| compound | symmetry | functional | volume per atom [Å³/atom] |
|---|---|---|---|
| orthorhombic Na2LiBr3 | Immm, #71 | r2SCAN+rVV10 | 24 |
| orthorhombic Na2SiAs2 | Ibam, #72 | r2SCAN | 24 |